According to PET-MAD-S 1.6 (machine-learned potential), ordered W0.4Mo0.6N (P-6m2) (remark: without LO-TO splitting) has a top optical phonon of 514 cm-1. At the DFT (PBEsol) level, Y3InN (Pm-3m) (remark: without LO-TO splitting) shows a top optical phonon of 418 cm-1. According to HSE06 hybrid DFT, CaCd2ZnSe4 (R3m) (remark: without LO-TO splitting) has a top optical phonon of 255 cm-1. At the DFT (PBEsol) level, Si2Ge3C (Imm2) (at 20 GPa) (remark: without LO-TO splitting) shows a top optical phonon of 754 cm-1. At the HSE06 hybrid DFT level, SrGa2Bi (P4/mmm) (remark: without LO-TO splitting) shows a top optical phonon of 147 cm-1. According to DFT (PBEsol), inverse perovskite Sc3InN (-2% uniaxial strain along [111]) (remark: without LO-TO splitting) has a top optical phonon of 501 cm-1. According to DFT (PBEsol), RuCuTi2 (Fm-3m) (remark: without LO-TO splitting) has a top optical phonon of 257 cm-1. According to r2SCAN meta-GGA, HfPb2 (P4/nmm) (on the lattice of HfSb2) (remark: without LO-TO splitting) has a top optical phonon of 157 cm-1. According to r2SCAN meta-GGA, Cr3WSb8 (P422) (-3.6% biaxial strain in the (110) plane, other dimensions held) (remark: without LO-TO splitting) has a top optical phonon of 235 cm-1. At the DFT (PBEsol) level, LaAgCu4 (F-43m) (remark: without LO-TO splitting) shows a top optical phonon of 251 cm-1. According to PET-OMAD-S (machine-learned potential), HfNbN (Cmmm) (remark: without LO-TO splitting) has a top optical phonon of 604 cm-1. At the r2SCAN meta-GGA level, Ag4SiGeS6 (Cm) (remark: without LO-TO splitting) shows a top optical phonon of 568 cm-1. At the DFT (PBEsol) level, SrCaPt2Ga (Imm2) (-1.5% biaxial strain in the (010) plane) (remark: without LO-TO splitting) shows a top optical phonon of 225 cm-1. According to rigid-ion Morse (force field), BaSr3O4 (Pm-3m) (+1% biaxial strain in the (001) plane) (remark: without LO-TO splitting) has a top optical phonon of 447 cm-1. According to PET-OMat-S (machine-learned potential), Ti2In (Cmcm) (-1.5% biaxial strain in the (001) plane) (remark: without LO-TO splitting) has a top optical phonon of 275 cm-1. According to DFT (PBEsol), Ag2CaSnS4 (I-42m) (remark: without LO-TO splitting) has a top optical phonon of 340 cm-1. At the DFT-LDA level, titanium ditelluride (P6_3mc) (+4.5% biaxial strain in the (0001) plane) (remark: without LO-TO splitting) shows a top optical phonon of 257 cm-1. At the DFT-LDA level, MoSi2-type Ti2Pd (I4/mmm) (remark: without LO-TO splitting) shows a top optical phonon of 323 cm-1. According to r2SCAN meta-GGA, W2MoSnC4 (P3m1) (remark: without LO-TO splitting) has a top optical phonon of 726 cm-1. According to HSEsol, AlNbMo4 (P-3m1) (remark: without LO-TO splitting) has a top optical phonon of 394 cm-1. At the r2SCAN meta-GGA level, Zn7STe6 (R-3m) (remark: without LO-TO splitting) shows a top optical phonon of 195 cm-1. According to DFT (PBEsol), ZnNbCu4 (F-43m) (on the lattice of MgNbCu4) (remark: without LO-TO splitting) has a top optical phonon of 345 cm-1. According to DFT (PBEsol), ScZrCoZn (P4mm) (+3% shear strain between [001] and [100]) (remark: without LO-TO splitting) has a top optical phonon of 238 cm-1. At the r2SCAN meta-GGA level, ordered Ge1.5Sn1.5C (Cm) (remark: without LO-TO splitting) shows a top optical phonon of 601 cm-1. According to DFT (PBEsol), KAgZn3O4 (Cm) (+0.8% biaxial strain in the (010) plane) (remark: without LO-TO splitting) has a top optical phonon of 571 cm-1. At the DFT (PBEsol) level, Li2AgSn (F-43m) (remark: without LO-TO splitting) shows a top optical phonon of 341 cm-1. At the r2SCAN meta-GGA level, KRbIn2As2O (Cm) (+2.25% shear strain between [010] and [100]) (remark: without LO-TO splitting) shows a top optical phonon of 583 cm-1. At the HSE06 hybrid DFT level, ZrRuFeGe (F-43m) (remark: without LO-TO splitting) shows a top optical phonon of 258 cm-1. At the DFT (PBEsol) level, K2Sn2Se5O (P1) (remark: doubtful: it relaxed to a cell whose proportions differ from the given one's by over 8%; without LO-TO splitting) shows a top optical phonon of 532 cm-1. At the HSE06+D3(BJ) level, AgHS (Aem2) (remark: doubtful: it relaxed to a cell whose proportions differ from the given one's by over 8%; without LO-TO splitting) shows a top optical phonon of 2511 cm-1. At the MACE-MPA-0 (machine-learned potential) level, LiAg2In3O6 (C2/m) (remark: without LO-TO splitting) shows a top optical phonon of 560 cm-1. According to r2SCAN meta-GGA, Sn4GeTe5 (I4) (remark: doubtful: the cells may differ in a second way, such as a distortion that only some of them made, so their differences needn't come from the stated change; without LO-TO splitting) has a top optical phonon of 144 cm-1.